formula, symmetry, system, method, remark, result
TiN (titanium nitride), Fm-3m, "close-packed A-type ledge, whose riser is a square microfacet, on the (111) face (nitrogen termination), vicinal (223), terrace width = 12.0 Å, step height = 1 layer, unreconstructed, minimum-energy edge termination (PBEsol, midpoint μ), CN_min = 3 (N), N deficit vs bulk + terraces = 0.33 atoms/period", RPBE on rescaled PBEsol geometries, "the same calculation in r2SCAN+rVV10 missed its lab check; a single point with large forces left, so relaxing it would change the energy; the unreconstructed terrace may be unstable against steps", "step formation energy per period (chemical potentials midway between the pure elements' limits) -824 meV; step formation energy per length (chemical potentials midway between the pure elements' limits) -272.3 meV/Å; step formation energy per period (Ti-rich, at pure Ti's chemical potential) -1336 meV; step formation energy per period (N-rich, at pure N's chemical potential) -313 meV"
NiSi2 (nickel disilicide), -, "non-close-packed step running along [11-2] on the (111) surface, fluorite-type, no reconstruction, one-trilayer-high step from the (132) vicinal surface, 7.6 Å wide terraces with full Si-Ni-Si termination, edge termination ranked third in stability by PBEsol at the midpoint of the chemical potential range, minimum coordination number 4 (on Ni), Si-deficient by 1 atom per period with respect to the crystal and its terraces", DFT (PBEsol), the same calculation in r2SCAN+rVV10 missed its lab check, "step formation energy per period (chemical potentials midway between the pure elements' limits) 1405 meV; step formation energy per length (chemical potentials midway between the pure elements' limits) 212.7 meV/Å; step formation energy per period (Ni-rich, at pure Ni's chemical potential) 1067 meV; step formation energy per period (Si-rich, at pure Si's chemical potential) 1743 meV"
Al (aluminum), Fm-3m, "non-close-packed step running along [11-2] on the (111) surface, obtained from the unreconstructed stepped (243) surface with single-layer steps and 8.5 Å terraces", RPBE on rescaled PBEsol geometries, the same calculation in r2SCAN+rVV10 missed its lab check, step formation energy per period 414 meV; step formation energy per length 83.3 meV/Å
CoSi2, -, "B step (close-packed, with a triangular microfacet) on the (111) surface, fluorite structure, unreconstructed, terrace ending in a whole Si-Co-Si layer, one layer high, from the vicinal (331) surface with terraces 7.6 Å wide, third lowest-energy edge termination in PBEsol at midway chemical potentials, whose least coordinated atom is Co with 4 neighbours, with 1 fewer Si atom per period than the crystal and its terraces would have", LDA on rescaled PBEsol geometries, the same calculation in r2SCAN+rVV10 missed its lab check, "step formation energy per period (chemical potentials midway between the pure elements' limits) 1745 meV; step formation energy per length (chemical potentials midway between the pure elements' limits) 466.7 meV/Å; step formation energy per period (Co-rich, at pure Co's chemical potential) 1283 meV; step formation energy per period (Si-rich, at pure Si's chemical potential) 2206 meV"